Calculated properties

the gas-phase dissociative electron attachment e⁻ + GaH2(OtBu) → GaH(OtBu)⁻ + H; PBE0-D3(BJ)//ωB97X-D3(BJ) (remark: not checked against measurements); 0 K thermochemical limit for the reaction 1.73 eV
gas-phase LaCl3⁺ production via e⁻ + LaCl3(C2H4) → LaCl3⁺ + C2H4 + 2e⁻; ωB97M-V//ωB97X-D3(BJ) (remark: not checked against measurements); 0 K thermochemical limit for the reaction 10.80 eV
the gas-phase ion-pair formation e⁻ + HfCpCl → HfCp⁺ + Cl⁻ + e⁻; PBE0-D3(BJ)//ωB97X-D3(BJ) (remark: not checked against measurements; a ground state's spin is unsure); 0 K thermochemical limit for the reaction 7.85 eV
gas-phase ion-pair formation e⁻ + Te(iPr)Cl → TeCl⁻ + iPr⁺ + e⁻; CCSD(T)//ωB97X-D3(BJ) (remark: not checked against measurements); 0 K thermochemical limit for the reaction 7.22 eV
gas-phase dissociative electron attachment e⁻ + SnCl4(NCMe) → SnCl3(NCMe)⁻ (as loosely held pieces) + Cl, NCMe: acetonitrile; ωB97M-V//ωB97X-D3(BJ) (remark: not checked against measurements); 0 K thermochemical limit for the reaction -0.78 eV
gas-phase dissociative electron attachment e⁻ + Cu(hfac) → Cu + hfac⁻, hfac: hexafluoroacetylacetonato; ωB97M-V//ωB97X-D3(BJ) (remark: not checked against measurements); 0 K thermochemical limit for the reaction -0.23 eV
dissociative electron capture by gaseous SiH2ClI to give SiH2Cl⁻ and atomic iodine; ωB97M-V//ωB97X-D3(BJ) (remark: not checked against measurements); 0 K thermochemical limit for the reaction 1.21 eV
dissociative attachment process e + MoOS → O⁻ + MoS in the gas phase; CCSD(T)//ωB97X-D3(BJ) (remark: not checked against measurements; some of this molecule's thresholds have a large triples correction); 0 K thermochemical limit for the reaction 5.02 eV
gas-phase dissociative ionization e⁻ + SiHMeCl2 → SiMeCl2⁺ + H + 2 e⁻; ωB97M-V//ωB97X-D3(BJ) (remark: not checked against measurements); 0 K thermochemical limit for the reaction 11.09 eV
gas-phase dissociative electron attachment e⁻ + Ru(C4H6)(CO)2 → Ru(CO)2⁻ + 1,3-C4H6, ligand: butadiene; PBE0-D3(BJ)//ωB97X-D3(BJ) (remark: not checked against measurements); 0 K thermochemical limit for the reaction 1.35 eV
gas-phase reaction e + PdH2 → PdH + H⁺ + 2e; r2SCAN-D4//ωB97X-D3(BJ) (remark: not checked against measurements; a species has a lower, rearranged form); 0 K thermochemical limit for the reaction 14.96 eV
the gas-phase dissociative ionization e⁻ + PtOCl → PtO⁺ + Cl + 2 e⁻; B2GP-PLYP-D3(BJ)//ωB97X-D3(BJ) (remark: not checked against measurements; a ground state's spin is unsure); 0 K thermochemical limit for the reaction 13.17 eV